Computed values

hexagonal sodium strontium gallium phosphide Na3Sr3GaP4 in P63mc
functional: HSE06
optical permittivity ε_opt: 6.45
real part of the refractive index: 2.54
optical anisotropy Δn: 0.102
sub-gap reflectivity R: 0.189
αel: 42.7 Å³ per formula unit

hexagonal MoW3Te2Se6 in P-6m2
functional: HSE06
optical permittivity ε_opt: 12.5
real part of the refractive index: 3.54
optical anisotropy Δn: 1.380
sub-gap reflectivity R: 0.313
αel: 49.6 Å³ per formula unit

cubic rubidium scandium fluoride Rb3ScF6 in Fm-3m
functional: HSE06
optical permittivity ε_opt: 1.98
real part of the refractive index: 1.41
optical anisotropy Δn: 0.000
sub-gap reflectivity R: 0.029
αel: 11.7 Å³ per formula unit

YAlGeO5 in Pbam
functional: r2SCAN
optical permittivity ε_opt: 3.65
ε0 − ε∞: 7.78
real part of the refractive index: 1.91
optical anisotropy Δn: 0.054
sub-gap reflectivity R: 0.098
αel: 9.48 Å³ per formula unit

rhombohedral Sr2NI in R-3m
functional: HSE06
optical permittivity ε_opt: 4.83
real part of the refractive index: 2.20
optical anisotropy Δn: 0.004
sub-gap reflectivity R: 0.140
αel: 14.2 Å³ per formula unit

monoclinic BaCo2P2O8 in P21/c
functional: HSE06
optical permittivity ε_opt: 2.71
real part of the refractive index: 1.65
optical anisotropy Δn: 0.038
sub-gap reflectivity R: 0.060
αel: 16.2 Å³ per formula unit

cubic HfCaF6
functional: HSE06
optical permittivity ε_opt: 1.82
real part of the refractive index: 1.35
optical anisotropy Δn: 0.000
sub-gap reflectivity R: 0.022
αel: 7.89 Å³ per formula unit

Li2SnTeO6 in Pnn2
functional: r2SCAN
optical permittivity ε_opt: 3.52
ε0 − ε∞: 9.53
real part of the refractive index: 1.88
optical anisotropy Δn: 0.123
sub-gap reflectivity R: 0.093
αel: 11.9 Å³ per formula unit

potassium rhodizonate (KC3O3)
functional: r2SCAN
optical permittivity ε_opt: 3.24
ε0 − ε∞: 2.67
real part of the refractive index: 1.80
optical anisotropy Δn: 0.576
sub-gap reflectivity R: 0.082
αel: 10.2 Å³ per formula unit

zero-dimensional perovskite PbCs4Br6
functional: r2SCAN and r2SCAN+rVV10
optical permittivity ε_opt: 3.01
ε0 − ε∞: 4.11
real part of the refractive index: 1.74
optical anisotropy Δn: 0.011
sub-gap reflectivity R: 0.072
αel: 44.1 Å³ per formula unit

monoclinic zinc vanadium oxide ZnV2O4 in Cm
functional: r2SCAN+U and HSE06
remark: has imaginary modes
optical permittivity ε_opt: 4.67
real part of the refractive index: 2.16
optical anisotropy Δn: 0.094
sub-gap reflectivity R: 0.135
αel: 9.84 Å³ per formula unit
max. polar LO freq.: 731 cm-1

rhombohedral BaCoSe2O8 in R-3
functional: r2SCAN+U and HSE06
optical permittivity ε_opt: 3.09
ε0 − ε∞: 5.29
real part of the refractive index: 1.76
optical anisotropy Δn: 0.050
sub-gap reflectivity R: 0.076
αel: 16.2 Å³ per formula unit

trigonal zinc iridium fluoride ZnIrF6 in P-31c
functional: r2SCAN and HSE06
optical permittivity ε_opt: 2.68
ε0 − ε∞: 3.12
real part of the refractive index: 1.64
optical anisotropy Δn: 0.033
sub-gap reflectivity R: 0.058
αel: 8.40 Å³ per formula unit

tetragonal NbOBr3 in P-421m
functional: HSE06
optical permittivity ε_opt: 4.37
real part of the refractive index: 2.09
optical anisotropy Δn: 0.048
sub-gap reflectivity R: 0.124
αel: 16.4 Å³ per formula unit

orthorhombic sodium oxide NaO2 in Pnnm
functional: HSE06
optical permittivity ε_opt: 2.08
real part of the refractive index: 1.44
optical anisotropy Δn: 0.099
sub-gap reflectivity R: 0.033
αel: 2.49 Å³ per formula unit

Sr2WMoO6 in P21/c
functional: r2SCAN+U and HSE06
optical permittivity ε_opt: 6.46
ε0 − ε∞: 12.8
real part of the refractive index: 2.54
optical anisotropy Δn: 0.161
sub-gap reflectivity R: 0.190
αel: 20.0 Å³ per formula unit

orthorhombic sodium silver arsenide Na2AgAs in Cmcm
functional: r2SCAN
optical permittivity ε_opt: 9.47
ε0 − ε∞: 6.98
real part of the refractive index: 3.08
optical anisotropy Δn: 0.911
sub-gap reflectivity R: 0.260
αel: 16.0 Å³ per formula unit

Ca4V2O9 in P-3c1
functional: r2SCAN
optical permittivity ε_opt: 4.39
real part of the refractive index: 2.10
optical anisotropy Δn: 0.002
sub-gap reflectivity R: 0.125
αel: 23.7 Å³ per formula unit
max. polar LO freq.: 775 cm-1

PrZr2F11 in Ibam
functional: r2SCAN
optical permittivity ε_opt: 2.32
ε0 − ε∞: 5.52
real part of the refractive index: 1.52
optical anisotropy Δn: 0.035
sub-gap reflectivity R: 0.043
αel: 15.9 Å³ per formula unit

orthorhombic SnBa2S3F2 in Pnma
functional: r2SCAN
optical permittivity ε_opt: 4.05
ε0 − ε∞: 5.47
real part of the refractive index: 2.01
optical anisotropy Δn: 0.104
sub-gap reflectivity R: 0.113
αel: 23.1 Å³ per formula unit

MgTi4(PO4)6 in R-3
functional: r2SCAN
optical permittivity ε_opt: 3.56
ε0 − ε∞: 8.74
real part of the refractive index: 1.89
optical anisotropy Δn: 0.061
sub-gap reflectivity R: 0.094
αel: 48.0 Å³ per formula unit

monoclinic barium zinc iron fluoride BaZnFeF7 in P21/c
functional: r2SCAN+U and HSE06
optical permittivity ε_opt: 2.44
ε0 − ε∞: 7.78
real part of the refractive index: 1.56
optical anisotropy Δn: 0.022
sub-gap reflectivity R: 0.048
αel: 10.2 Å³ per formula unit

CaY2Se4 in Imma
functional: HSE06
optical permittivity ε_opt: 5.66
real part of the refractive index: 2.38
optical anisotropy Δn: 0.076
sub-gap reflectivity R: 0.167
αel: 28.4 Å³ per formula unit

KPrS2 in R-3m
functional: r2SCAN and r2SCAN+rVV10
optical permittivity ε_opt: 4.58
ε0 − ε∞: 7.53
real part of the refractive index: 2.14
optical anisotropy Δn: 0.288
sub-gap reflectivity R: 0.132
αel: 14.5 Å³ per formula unit